Calculated properties

Within a photodiode's simulation (drift-diffusion, with G0W0's gap and AMSET on r²SCAN's bands), In2Te2S (Cc) (wavelength: 405, thickness: 500, diameter: 20, bias: 1.2, gap: G0W0, bands: semilocal) is found to have a photodiode f_3dB of 31.31 GHz, a quantum efficiency at a wavelength of 405 nm of 100 %, a bandwidth-efficiency product (BEP) of 31.307 GHz and a saturation current density J_sat of 5082.1 A/cm².